Simulation summary

[r2SCAN+U, scaled to measurement] LuZnBe(PO4)F4 [I-4m2]: photoluminescence (PL) emission energy of divalent manganese from r2SCAN with a Hubbard U correction = 2.62 eV
[r2SCAN meta-GGA] sodium yttrium orthosilicate [Pnma, no. 62], (010) surface: r2SCAN E_ads(H₂, molecular) = -0.22 eV
[the study of adsorption in BEEF-vdW (on RPBE's structures)] La₂NiCu₂ intermetallic [Cmcm, no. 63], (010) surface: Bayesian error estimate σ for the adsorption energy of nitrogen (BEEF-vdW) = 0.28 eV
[DFT (PBEsol)] YPd₆Sn intermetallic [Fm3̄m, no. 225]: calculated bandgap = 0.0 eV
[PET-MAD corrected by r2SCAN+U, by classical dynamics] BaLaF5 [C2/c], element: F, temperature: 800, vacancies: 1 (remark: from a line fitted to a curved Arrhenius plot): activation energy for F diffusion with 1% F vacancies from MD with a DFT-corrected potential = 0.59 eV
[r2SCAN+rVV10, against HSE06's band edges] lithium magnesium silver arsenide LiMg₂AgAs₂ [I4̄2d, no. 122], point defect Hᵢ: donor ionization energy ΔE_D from the conduction band edge = 0.63 eV, acceptor transition level relative to the valence band maximum = 0.73 eV, distance of the deepest charge transition level from the closer band edge = 0.63 eV, H⁺ interstitial formation energy at the valence band edge = 1.32 eV
[r2SCAN meta-GGA] thorium zirconium oxide ThZr₂O₆ [P3̄1m, no. 162]: shear modulus of elasticity = 71 GPa, E-modulus = 187 GPa
[r2SCAN meta-GGA] Zr₃AlSi₂Se₃ [P2₁/m, no. 11]: K_0 = 109 GPa